DFT results

HSE06 predicts that substitutional zirconium on the silicon site complexed with interstitial hydrogen (Zr_Si–Hᵢ) in alpha-quartz silicon(IV) oxide (charge 0, spin 1/2, about C1 symmetry, nucleus: O with 2 Si at 1.61 to 1.62 Å, 3.47 Å from the atom with the most spin) (remark: this charge is never the stable one) has a principal ¹⁷O hyperfine value (smallest in size) of -45.3 MHz, a principal ¹⁷O hyperfine value (middle in size) of -45.4 MHz, a principal ¹⁷O hyperfine value (largest in size) of -51.6 MHz and a core-polarization part of the isotropic ¹⁷O hyperfine coupling of 0.58 MHz.
HSE06 predicts that substitutional phosphorus on the oxygen site (P_O) in monoclinic hafnium(IV) oxide (charge 0, spin 1/2, on the O site with 3 Hf at a mean 2.08 Å, about C1 symmetry, nucleus: O with 4 Hf at 2.14 to 2.31 Å, 2.98 Å from the atom with the most spin) (remark: this charge is never the stable one) has a principal ¹⁷O hyperfine value (smallest in size) of -10.6 MHz, a principal ¹⁷O hyperfine value (middle in size) of -10.8 MHz, a principal ¹⁷O hyperfine value (largest in size) of -20.9 MHz and a core-polarization part of the isotropic ¹⁷O hyperfine coupling of 2.52 MHz.
HSE06 gives Fe on Al's site in alpha-Al2O3 (R-3c) (charge +1, spin 1, about C1 symmetry, nucleus: O with 3 Al at 1.88 to 2.02 Å and 1 Fe at 1.90 Å, 1.9 Å from the atom with the most spin) a principal ¹⁷O hyperfine value (smallest in size) of -2.20 MHz, a principal ¹⁷O hyperfine value (middle in size) of 6.78 MHz, a principal ¹⁷O hyperfine value (largest in size) of -7.69 MHz and a core-polarization part of the isotropic ¹⁷O hyperfine coupling of -1.38 MHz.